{"formula": "Mn2NaKO4", "sg": "Pmn2_1", "xc": "r2SCAN+U+rVV10", "net magnetization [μ_B/atom]": 0.00}
{"formula": "Fe4Rh3Pd", "sg": "Im-3m", "xc": "r²SCAN", "net magnetization [μ_B/atom]": 2.06}
{"formula": "KCd4Bi3", "sg": "P4/mmm", "xc": "r²SCAN", "net magnetization [μ_B/atom]": 0.00}
{"formula": "MoBeCa2N4", "sg": "I-4", "xc": "r2SCAN+rVV10", "net magnetization [μ_B/atom]": 0.00}